{"formula": "gas-phase reaction IrF4 → IrF3 + F", "xc": "PBE0-D3(BJ)", "Ir-F distance to the leaving ligand in the reactant [Å]": 1.830, "total Wiberg-Mayer bond order to the leaving ligand": 0.74, "relaxed force constant of the bond that breaks [N/m]": 524, "Bader charge on the leaving ligand in the reactant [e]": -0.53, "electronic dissociation energy to unrelaxed fragments [kJ/mol]": 409}